DFT results

When Zn on Si's site near the interface of amorphous SiO2 on amorphous InGaZnO4 (1.0 Å into the amorphous SiO2 from interface 1, at a site bonded to 4 O) is calculated with TASK (remark: one site in one model; one charge is only metastable; not converged with the cell's size; the same calculation in HSE06 missed its lab check), the (0/-1) charge transition level above the VBM of amorphous InGaZnO4 is -0.23 eV. When an Al atom (in C2H6Al; bonded to 2 C, and to Al of the surface) of the adsorbed product of the step AlMe3 → AlMe2* + Me* on bare Al(111) surface (coverage 0.91 × 10¹⁴ cm⁻²) is calculated with RPBE ΔSCF on r²SCAN+rVV10 geometries (remark: its lab check passed, but had no case like this; the product may have lower forms), the Al 2p3/2 binding energy (referenced to the Fermi level, calibrated to one measured line) is 72.54 eV and the aluminum 2p3/2 core-electron binding energy shift (ΔCEBE) from the same level in the substrate is -0.10 eV. We ran transition-state theory on HSE06-D3(BJ)//r²SCAN+rVV10 on the etch step H(g) → H (on the site's own Si), with the surface's Si-C parted (the first reaction of H• near the Si-O back bond of (*CH2)2(*O)SiF; CH2 in place of two of the site's O neighbours) on α-cristobalite SiO2(101) with 4.9 single silanols per nm² (1.63 nm² cell) (remark: this method missed its lab check on barriers; another bond may react more easily; semilocal DFT tends to lower or remove radicals' barriers) and found that its log10 reaction rate (s⁻¹ per free site, from gas, 1 Torr, 25 °C) is -9.1, its log10 reaction rate (s⁻¹ per free site, from gas, 1 Torr, 250 °C) is -3.1 and its log10 reaction rate (s⁻¹ per free site, from gas, 1 Torr, 600 °C) is 0.0. When the etch step *Al + *OH + HCl(g) → *Al-Cl + H2O(g) (HCl turning OH into H2O) on AlN(0001) face with θ_OH = 3/4 and θ_H2O = 1/4 on the topmost Al sites (1.00 nm² surface cell) is calculated with HSE06-D3(BJ)//r²SCAN+rVV10 (remark: one edge is a state of the slab's back; other bonds change too; the polar slab has an unscreened field; the saddle covers only a later part of the step; the saddle may be that of another motion; the surface is metastable, as it has a lower form), the calculated band gap of the thin slab at the transition state, including surface states is 3.45 eV. We ran ωB97X-D3(BJ) on the transition state of the gas-phase oxidative addition RhCp + HF → RhHCpF (singlet path) and found that its distance between the F and H atoms of the bond being broken is 1.20 Å, its F-H Mayer bond order (breaking bond) is 0.44, its Rh-F distance (forming bond) is 2.13 Å, its Mayer bond order of the incipient Rh···F bond is 0.32, its Rh-H distance (forming bond) is 1.64 Å and its Mayer bond order of the incipient Rh···H bond is 0.52. When vacancy-compensated Ga-doped Pca2₁ Hf0.25Zr0.75O2, Ga on 6.25% of cation sites and vacancies on 1.56% of O sites (fully relaxed, single Zr23Hf7Ga2O63 SQS) is calculated with r²SCAN (remark: not checked against measurements), the mean electronic dielectric constant is 4.89. When S at a vacancy trap on the Ir sublattice of tetragonal iridium oxide (IrO2) (P42/mnm) (S at a site neighboring 3 O) is calculated with RPBE on rescaled r²SCAN geometries (remark: not checked against measurements), the interstitial S–vacancy binding energy without zero-point correction (positive = attractive) is 4.07 eV and the energy released when the vacancy captures an interstitial S atom (positive if exothermic, with r²SCAN zero-point correction) is 4.09 eV. We ran HSE on the complex formed by an Al dopant on a Ga site and a Mn dopant on a Ga site in gallium nitride (GaN) (charge +1, spin 3/2, about C1 symmetry, nucleus: Al with 4 N at 1.88 to 1.90 Å, part of the defect, 3.21 Å from the atom with the most spin) (remark: the isotropic part lacks core polarization) and found that its a_iso(²⁷Al) is 6.25 MHz and its ²⁷Al anisotropic hyperfine constant b (A∥ = a + 2b) is 0.77 MHz. We ran LAK on r²SCAN geometries on an O atom (bonded to 2 In and 2 Zn; 2.80 Å from the defect) at interstitial H (charge -1; as H on metal; nearest metals In at 1.9 Å, In at 2.0 Å, Zn at 2.5 Å, Zn at 2.8 Å and In at 3.0 Å) in amorphous indium-zinc oxide (2:1 In:Zn) (remark: such values missed their lab check; a learned potential made the glass; usually not the lowest form at this charge) and found that its C_Q (e²qQ/h) of ¹⁷O is 1.40 MHz. We ran harmonic transition-state theory on RPBE//rev-vdW-DF2 on Al(acac)(CH3)2* → Al(CH3)2* + acac* on the Al/Ru-terminated RuAl(110) surface (acac: acetylacetonate) and found that its log10 of the rate constant of the forward reaction in s⁻¹ at 200 °C is 1.4, its log10 of the rate constant of the forward reaction in s⁻¹ at 300 °C is 3.5, its log10 of the rate constant of the forward reaction in s⁻¹ at 400 °C is 5.0, its log10 kb (s⁻¹ per site, unit coverages) at 300 °C is 6.1 and its log10 of the reactive sticking coefficient at 300 °C is -17.6. When a Rh dopant on a Ti site in rutile titanium dioxide (P42/mnm) (charge 0, spin 1/2, about C2h symmetry, nucleus: O with 2 Ti at 1.93 to 1.98 Å and 1 Rh at 1.98 Å, 1.98 Å from the atom with the most spin, mean of 2 alike) is calculated with r²SCAN on HSE06 geometries, the electric quadrupole interaction constant eQV_zz/h of O-17 is -4.69 MHz and the local spin population from Voronoi analysis is 0.053 electrons. When the band of the symmetric B-H stretch of BH2 bonded to two Ge (one mode per cell) at the reacting site after the step B2H6(g) → BH3* + BH3(g) (at the two atoms of one dimer (bare Ge and bare Ge)) on Ge(001)-2×1 with all other surface sites capped by H (cell area 2.6 nm²) is calculated with r²SCAN+rVV10 (remark: not checked against measurements; the product may have lower forms), the IR intensity per cell from the dynamic dipole normal to the surface is 25 km/mol. When MoO2(acac)2 adsorbed on Mo(321) precovered with 9.0 NH per nm² (1.67 nm² cell, acac: acetylacetonate) is calculated with r²SCAN+rVV10//rev-vdW-DF2 (remark: the same calculation in rev-vdW-DF2 missed its lab check on clean surfaces; the layer rearranges into a higher form than its reference, and a lower one may exist; an adsorbed state may be short-lived; the search may have missed a lower arrangement of the layer; it binds differently on the clean surface), the adsorption energy difference from the bare surface (positive if weaker) is 3.60 eV. When the complex formed by an As-on-B antisite defect and interstitial H in cubic boron arsenide (charge -1, C3v symmetry, local vibrational mode: the 2nd highest of 2, a bend or wag of H across its bond to As, 2-fold degenerate) is calculated with r²SCAN, the harmonic wavenumber is 978 cm-1 and the harmonic vibrational frequency (64-site supercell, single k-point) is 975 cm-1. When the gas-phase proton-transfer reaction Ga(C2H5)2Cl + HCl → Ga(C2H5)Cl2 + C2H6 is calculated with ωB97X-D3(BJ), the ΔS‡ (298 K, 1 bar, singlet path, vs. separated reactants) is -142.1 J/(mol K) and the ΔE_ZPE (singlet TS minus separated reactants) is 0.6 kJ/mol. When the reaction Rh(acac)(cod)* + O* → Rh(CH3C(O)CHC(CH2)O)(cod)* + OH* on Rh(211) precovered with 7.9 O per nm² (1.78 nm² cell, acac: acetylacetonate, cod: 1,5-cyclooctadiene) is calculated with r²SCAN+rVV10//rev-vdW-DF2 (remark: the same calculation in rev-vdW-DF2 missed its lab check on clean surfaces' barriers; the surface itself rearranges; the layer rearranges into a higher form than its reference, and a lower one may exist; the barrier may be too high, as the path starts above the reactants' lowest state; the slab's lower magnetic state isn't used), the activation energy Ea (reference: reactants adsorbed separately) is 1.68 eV.